Crystal, Space group, System, Method, Remark, Result
Ru2AlP(100) surface, Cmcm, slab thickness = 7.7 Å, PET-MAD-S 1.6 (machine-learned potential), -, specific surface energy 2.23 J/m²
Pt5PdCu4, P4/mmm, -, PET-OMat-S (machine-learned potential), -, enthalpy of formation -0.11 eV per atom
Hf4Co7Si6, Im-3m, "Co-site Au (6-fold site), substitution level 1/14", DFT-LDA, doubtful: it includes the strain energy of another functional's geometry, energy of substitution 1.29 eV
SnZnS2, Cm, -, r2SCAN+D3(BJ)-ATM+SOC, -, enthalpy of formation -0.61 eV per atom
δ-Pd2Al3, -, "Pd-site Cd, substitution level 1/18", rev-vdW-DF2, -, D(E) averaged from about 0.4 eV below to about 0.4 eV above EF 0.230 states/eV per atom
Ca2Ir4InGe3, P-4m2, -, HSE06 hybrid DFT, -, D(E) averaged from about 0.4 eV below to about 0.4 eV above EF 0.327 states/eV per atom; shear modulus (VRH average) 42.71 GPa; VRH Young's modulus 116.5 GPa; elastic constant C11 189.8 GPa; elastic constant C12 107.6 GPa; elastic constant C13 123.1 GPa
In6AsSb5, P-1, "Sb-site Si (site 3 of 3), substitution level 1/10", r2SCAN meta-GGA, -, energy of substitution 1.12 eV
Mn3SiGe, R-3m, -, DFT-LDA, -, net spin moment 0.80 Bohr magnetons per atom
Sc3Ga2Al3N8, P3m1, -, r2SCAN meta-GGA, -, unit-cell parameter a 3.266 angstrom; c 20.96 angstrom
monoclinic wolframite-type CuWO4(001) surface, -, slab thickness = 7.5 Å, r2SCAN meta-GGA, not the ground state, net spin moment 0.17 Bohr magnetons per atom
CoAg2Cu3, P-3m1, "(10-10) surface, 9.2 Å film", DFT (PBEsol), -, D(E) averaged from about 0.2 eV below to about 0.2 eV above EF 0.590 states/eV per atom; spin polarization near the Fermi level -47.56 %; maximum site-projected spin moment 1.677 μ_B
Cs3RbCd2Pb2, Pm, "Pb-site In (site 2 of 2), substitution level 1/8", HISS, -, net magnetic moment of the simulation cell (spin only) 1 μ_B; maximum site-projected spin moment 0.148 μ_B
RhSnS, P-1, "S-site Sb, substitution level 1/12", r2SCAN meta-GGA, -, energy of substitution 1.23 eV
η-carbide-type Ti4Ni2O, -, "Ni-site Pt, substitution level 1/8", HSE06 hybrid DFT, doubtful: it includes the strain energy of another functional's geometry, energy of substitution -1.06 eV
TaCo4Ga3, I4/mmm, "(100) surface, 4.1 Å film", PBEsol+DMFT, -, max. long-lived d moment (PM state) 0.460 μ_B; maximum short-time (τ = 0) d-shell moment 1.500 μ_B; ratio of the quasiparticle effective mass to the band mass 1.591
W2N3, P63/mmc, "N-site F (3-fold site), substitution level 1/24", r2SCAN+D3(BJ), -, D(E) averaged from about 0.4 eV below to about 0.4 eV above EF 0.307 states/eV per atom
TiNiGe half-Heusler(110) surface, -, slab thickness = 5.9 Å, HSE06 hybrid DFT, -, calculated bandgap 0.00 eV
Sc3GeN2, P63/mmc, "neutral interstitial N, 36-atom supercell, elemental reference states", HSE06 hybrid DFT, doubtful: it includes the strain energy of another functional's geometry, defect formation enthalpy ΔHf 0.16 eV
Mg2ZrO4, C2/m, -, HSE06+BSE, -, electron–hole binding energy of the lowest direct excitonic state 0.889 eV; index of refraction at 589 nm (excitons included) 1.930
HfRuPdGa, I-4m2, "(100) surface, 10.5 Å film", HSEsol, -, calculated bandgap 0.00 eV
Ta2NbW2Mo4, C2/m, -, PBEsol+DMFT, -, max. long-lived d moment (PM state) 0.072 μ_B; maximum short-time (τ = 0) d-shell moment 1.738 μ_B; ratio of the quasiparticle effective mass to the band mass 1.048
In6GaN7, R-3, "Hg substituting for In, 1 in 12", WC, -, calculated HOMO-LUMO energy gap ΔEHL 0.000 eV
SrCaAg2(110) surface, P4/mmm, slab thickness = 10.6 Å, r2SCAN+D3(BJ)-ATM, -, specific surface energy 0.71 J/m²
Pt7Pd2, P-31m, -, DFT-LDA, -, D(E) averaged from about 0.2 eV below to about 0.2 eV above EF 1.896 states/eV per atom
BaCuAlSi2, I-4m2, -, r2SCAN meta-GGA, -, unit-cell parameter a 4.387 angstrom; c 10.31 angstrom
PdGeSe4, P2/m, "sheet, 1 layer", HSE06+BSE, -, electron–hole binding energy of the lowest direct excitonic state 0.421 eV; lowest optically allowed excitonic transition energy 0.962 eV
CdHg4Se3Te2(100) surface, Imm2, slab thickness = 8.9 Å, DFT-LDA, -, electron affinity (EA) 4.69 eV
corundum (Al2O3), -, "Al-site Mn, substitution level 1/16", r2SCAN meta-GGA, -, net magnetic moment of the simulation cell (spin only) 4 μ_B; maximum site-projected spin moment 3.683 μ_B
Rh7Al, Fm-3m, "neutral vacant Al site, 32 atoms per supercell", HSE06 hybrid DFT, -, D(E) averaged from about 0.4 eV below to about 0.4 eV above EF 0.714 states/eV per atom
SrPtAgGa2(100) surface, P4/nmm, slab thickness = 4.4 Å, r2SCAN+SOC, -, D(E) averaged from about 0.2 eV below to about 0.2 eV above EF 0.493 states/eV per atom
Pd6SiSb2, P-62m, "(10-10) surface, 6.0 Å film", r2SCAN+SOC, -, calculated bandgap 0.00 eV
TiAuAl(110) surface, I4mm, slab thickness = 10.4 Å, r2SCAN meta-GGA, -, specific surface energy 1.54 J/m²